Simulation summary

We ran DFT (r2SCAN) on the (010) surface of LiLa4AlO8 (Cmmm) and found that its surface energy is 1.0 J/m².

We ran r²SCAN+U on SrCa3O4 (31-1) (C2/m) and found that its surface energy is 0.7 J/m².

We ran DFT (r2SCAN) on HfZr2C2 (131) (C2/c) and found that its surface energy is 1.9 J/m².

When Tb2Ni2Zn (001) (Immm) (spin-unpolarized) is calculated with DFT (r2SCAN), the surface energy is 1.3 J/m².

When Tm6RuO12 (0001) (R-3) is calculated with DFT (r2SCAN), the surface energy is 0.9 J/m².

When Zr2Nb2C3 (10-17) (R-3m) is calculated with r²SCAN+rVV10, the surface energy is 2.2 J/m².

We ran DFT (r2SCAN) on the (40-3) surface of KLiZn3O4 (Cm) (remark: may be polar) and found that its surface energy is 0.7 J/m².

Experimentally, SiO2 (amorphous) has a mean surface energy of 0.259 J/m² (296 K, surface enthalpy, dried precipitated silica gel, heat of solution calorimetry). When the (310) facet of stishovite (silica) (P42/mnm) is calculated with DFT (r2SCAN), the surface energy is 1.7 J/m².

We ran DFT (r2SCAN) on HfMo2 (100) (Fd-3m) and found that its surface energy is 2.9 J/m².

We ran DFT (r2SCAN) on Mg2Sn3O8 (10-12) (P63mc) (remark: may be polar) and found that its surface energy is 1.4 J/m².

When the (110) surface of Ba2CaWO6 (I4/m) is calculated with r²SCAN+rVV10, the surface energy is 1.2 J/m².

When Y5Si3C (10-12) (P63/mcm) is calculated with DFT (r2SCAN), the surface energy is 1.1 J/m².

When Fe5Co2 (10-10) (R-3m) is calculated with r²SCAN+rVV10, the surface energy is 3.2 J/m².

We ran DFT (r2SCAN) on O-phase Ti2NbAl (221) and found that its surface energy is 2.1 J/m².

When Sc4Ni3Ga (111) (Im-3m) (spin-unpolarized) is calculated with DFT (r2SCAN), the surface energy is 1.6 J/m².

When the (332) surface of Cr2B (I4/mcm) (no spin) is calculated with DFT (r2SCAN), the surface energy is 3.8 J/m².

When NbAu3 (001) (P4/mmm) is calculated with r²SCAN+rVV10, the surface energy is 1.4 J/m².

We ran DFT (r2SCAN) on the (01-12) surface of EuGe2-type CaSi2 (P-3m1) and found that its surface energy is 0.9 J/m².

We ran DFT (r2SCAN) on ZnIn5O8 (111) (F-43m) and found that its surface energy is 0.7 J/m².

When Cu2AlS3 (100) (Cc) is calculated with DFT (r2SCAN), the surface energy is 0.7 J/m².

When the (312) surface of HgSnAs2 (I-42d) is calculated with r²SCAN+rVV10, the surface energy is 0.6 J/m².

When Zr3PdC (010) (Cmcm) (different surface termination) is calculated with DFT (r2SCAN), the surface energy is 1.8 J/m².

When potassium tetraselenotungstate (102) (Pnma) is calculated with r²SCAN+rVV10, the surface energy is 0.2 J/m².

When CsPrMnTe3 (010) (Cmcm) is calculated with r²SCAN+rVV10, the surface energy is 0.3 J/m².